Calculated properties

Nb substituting for Ti in Ti2Rh6B (space group Fm-3m) (1 in 8) was studied in LDA (remark: doubtful: it includes the strain energy of another functional's geometry), where its energy of substitution equals 0.64 eV.
A substitutional indium impurity at the zinc site (In_Zn) (14-fold site) in Zn3Ir4Si (space group I4/mmm) (on 1 of 12 sublattice sites) was studied in vdW-DF-cx (remark: doubtful: it includes the strain energy of another functional's geometry), where its energy of substitution equals 0.47 eV.
Within HSE06, a substitutional tungsten impurity at the hafnium site (W_Hf) (6-fold site) in Hf3Ge2 (space group P4/mbm) (on 1 of 18 sublattice sites) (remark: doubtful: it includes the strain energy of another functional's geometry) is found to have an energy of substitution of 1.83 eV.
Within PBEsol, Sr substituting for Ti in TiAu2 (space group I4/mmm) (1 in 9) is found to have an energy of substitution of 1.25 eV.